Computed values

Crystal & Symmetry & Theory & Superconducting temperature by anisotropic Eliashberg theory [K] \\
\hline
In4PS3 & I4/mmm, tetragonal & anisotropic Eliashberg theory in PBEsol & 4.7 \\
La2SeCl2 & R-3m & anisotropic Eliashberg theory in PBEsol & 0.0 \\